compound & symmetry & system & measured & theory & remark & electron work function [eV] \\
\hline
orthorhombic Mo2NbW & Cmm2 & (010) surface, 4.5 Å thick & - & WC & - & 4.30 \\
CaNiGeH & P4/nmm & (100) surface, 3.9 Å film & - & MS2 & - & 3.89 \\
hexagonal MoPZr & P-62m & (10-10) surface, 17.9 Å thick & - & PBE & - & 3.29 \\
hexagonal CoCu & P-6m2 & (11-20) surface, 3.7 Å thick & - & WC & - & 4.45 \\
gold (Au) & - & thin film exposing the (111) face, slab thickness of about 12 Å & - & PBE & - & 5.14 \\
Co & - & (111) film, about 8 Å thick, with Au for the outermost Co & - & RPBE & - & 4.74 \\
orthorhombic BaPb & Cmcm & (100) surface, 5.3 Å thick & - & PBEsol & - & 2.26 \\
monoclinic NbS2Se2W & Cm & two-dimensional crystal, 3-layer-thick film & - & PBEsol & doubtful & 5.49 \\
K & Im-3m & (110) surface, 18.7 Å film & work function = 2.39 eV (single crystal, (110) face) & WC & - & 2.37 \\
Zr4Se4Te3S & - & sheet & - & PBEsol & - & 5.06 \\
hexagonal tungsten monophosphide (WP) & P-6m2 & (11-20) surface, 9.6 Å thick & - & PBEsol & - & 4.79 \\
D03 AlCu3 & - & (110) surface, 6.2 Å thick & - & LDA & - & 4.76 \\